Calculated properties

[r2SCAN+SOC] Sn3Ge5Se2Te6 (Cm), neutral Sn vacancy (site 3 of 3), 48-atom cell, from the pure elements (remark: doubtful: it includes the strain energy of another functional's geometry): E_f = 0.59 eV
[MACE-MPA-0+D3(BJ) (machine-learned potential)] CdHg5S6 (P1), neutral Hg vacancy (site 3 of 3), 24-atom cell, from the pure elements: E_f = 2.25 eV